Simulation summary

- ZnF2 surface with (110) orientation, top Zn atom (originally bonded to 5 F) carrying 1 py (py = pyridine), A = 1.65 nm² per surface cell: r2SCAN+rVV10 Bader charge on Zn 1.48 e, total Bader charge on the ligands 0.17 e, outward displacement Δz of the zinc atom 0.23 Å, shortest Zn–surface bond length 2.07 Å, Nb(Zn–surface), remaining 5
- In-Zn-O in the amorphous phase (In:Zn at. ratio 1:1), O atom (bonded to 4 In; to 3 In without the defect; 2.94 Å from the defect) at interstitial H (charge -1; as a hydroxyl; nearest metals In at 2.6 Å, In at 2.7 Å, In at 2.7 Å, Zn at 2.9 Å and Zn at 3.1 Å): LAK on r2SCAN geometries (remark: such values missed their lab check; a learned potential made the glass; metals trap two of the electrons, and in HSE06 such forms are almost never as stable as charge +1; includes a lasting rearrangement of the glass) C_Q(¹⁷O) -2.45 MHz
- Ru(cyclo[C(CH(CH3)2)CHCHC(CH2)CHCH])(tmm) adsorbed on Ru(0001), tmm: trimethylenemethane: rev-vdW-DF2 shortest adsorbate-surface Ru-Ru bond length 2.33 Å, nearest-neighbour C_ads–Ru_surf distance 2.14 Å, maximum Ru–C bond distance in the adsorbate 2.22 Å, maximum C-C bond length within the adsorbate 1.54 Å
- GaN(0001) with 7.6 × 10¹⁴ HF/cm² adsorbed on an initial termination of 75% Ga–OH and 25% Ga–H2O, reaction HF(g) → HF(surface, split or whole), A = 1.05 nm² per surface cell: HSE06//r2SCAN+rVV10 (remark: not checked against measurements; a rebuilt layer, which a real surface needn't reach; the polar slab has an unscreened field; the starting surface has a lower form) ΔEr averaged over coverage from 0 to this value -0.87 eV, ΔEr averaged over the coverage interval starting at 5.7 nm⁻² and ending at this coverage -0.95 eV
- stack of amorphous HfO2 between TiN(111) electrodes with 5.2 extra O atoms/nm², int. 1: DFT (PBEsol) (remark: one small model of the interface; the same calculation in HSE06 failed its lab check on electron barriers) p-type Schottky barrier height (Fermi level to oxide VBM) 3.56 eV
- amorphous Ga2O3, O atom (bonded to 3 Ga; 3.42 Å from the defect) at an O vacancy holding one H (charge -1; as H on metal; the missing O was bonded to 3 Ga; nearest metals Ga at 1.7 Å, Ga at 1.8 Å, Ga at 2.5 Å, Ga at 3.0 Å and Ga at 3.7 Å): LAK on r2SCAN geometries (remark: such values missed their lab check; a learned potential made the glass; metals trap two of the electrons, and in HSE06 such forms are almost never as stable as charge +1) C_Q(¹⁷O) 3.62 MHz
- single Rh atom on freestanding 1H-phase MoSe2 monolayer with both Se atoms removed from each of two neighbouring columns: HSE06+rVV10 on r2SCAN+rVV10 geometries (remark: the same calculation in r2SCAN+rVV10 missed its lab check) maximum binding energy over all sites, relative to the free atom (positive = bound) 4.99 eV, penetration transition-state energy vs. free atom -4.66 eV, ΔE_min (ref. adatom on pristine sheet) -2.56 eV, energy at the through-sheet saddle point with respect to an adatom on the defect-free sheet -2.24 eV
- wurtzite Ga0.75Sc0.25N alloyed with La at 4.17% of the cation sites, unstressed single-domain crystal, disorder represented by a single Ga34Sc12La2N48 quasirandom cell: hybrid DFT (HSE06) (remark: the same calculation in r2SCAN+rVV10 missed its lab check) d33 9.9 pm/V, d31 -3.9 pm/V, d15 -3.9 pm/V, d33,f with in-plane substrate clamping, along c 6.29 pm/V
- surface-bound (CH3)3CNH2 on silicon-terminated tetragonal MoSi2(112): optB88-vdW//rev-vdW-DF2 (remark: the same calculation in rev-vdW-DF2 missed its lab check) E_ads (negative if bound) -1.41 eV, E_form (ref. CH4(g), NH3(g), H2(g)) 1.19 eV
- Si28B6P4O75 glass (a borophosphosilicate with Si, B and P in the atomic proportions 14:3:2), reaction P=O + H2O → P(OH)-OH of one molecule with one P=O bond, search over bonds of this kind, lowest result: rev-vdW-DF2 on r2SCAN+rVV10 geometries (remark: the same calculation in r2SCAN+rVV10 missed its lab check on reaction energies; the glass is a bond-switching model) product-state energy with the free molecule plus empty glass as the zero of energy (negative = more stable) -0.84 eV
- rhombohedral TiZrPb2O6 [R3m], As_i defect, at the chemical-potential limit giving the lowest formation energy, Δμ(As) = -0.07 eV (elemental reference): r2SCAN with HSE06 band edges (remark: a lower state may be missing; not checked against measurements) formation energy at the VBM for charge state +4 -4.00 eV, formation energy at the VBM for charge state +3 -2.54 eV, formation energy at the VBM for charge state +2 -0.20 eV, formation energy at the VBM for charge state +1 2.29 eV, formation energy at the VBM for charge state 0 5.30 eV, formation energy at the VBM for charge state -1 7.53 eV
- cubic TiN [Fm-3m], stretched along [111] with all other stress components relaxed to a constant 8 GPa hydrostatic pressure, stress and strain in excess of their hydrostatic values: DFT (r2SCAN) (remark: not checked against measurements; in r2SCAN an instability sets in before the peak) ideal tensile strength (first maximum of the true stress) 123.1 GPa, engineering tensile strain at peak stress 42.5 %
- oxygen interstitial (O_i) in a-In-Ga-Zn-O with In:Ga:Zn = 2:3:1, at a site where it rests at charge 0 as a peroxide ion, with O bonded to In at 2.13 Å, In at 2.19 Å, and O bonded to Ga at 2.00 Å, Zn at 2.01 Å, Fermi level at the conduction band minimum, against ½O2: DD-PBE0 (remark: a learned potential made the glass; not checked against measurements, and a related check on crystals missed; a single hole may be bound too weakly; one site in one model) E_f (q = -1) 0.52 eV
- Hf0.5Zr0.5O2:Ce (6.25 cat%) in the monoclinic P21/c phase, fully relaxed, single Hf15Zr15Ce2O64 SQS: DFT-LDA average low-frequency dielectric constant at constant strain 19.3, lowest principal static dielectric constant at constant strain 16.0, second-largest principal static permittivity at constant strain 19.9, maximum principal static dielectric constant, strain-clamped 22.0
- interstitial Ga atom in hydrogenated amorphous carbon (a-C:H) containing 36 at.% H, charge state 0, ground-state site in each structural model, averaged over models: PBEsol on r2SCAN geometries (remark: not checked against measurements; the glass is a bond-switching model; charge or spin leaves the guest in some cells; the glass settled further in some cells) heat of solution relative to bulk Ga 1.94 eV, solution energy relative to an isolated Ga atom -1.12 eV
- unimolecular gas-phase decomposition of Ni(CO)2(OH2) to Ni(CO)2 + H2O: CCSD(T)//ωB97X-D3(BJ) (remark: not checked against measurements; some of this molecule's thresholds have a large triples correction) D_0 0.65 eV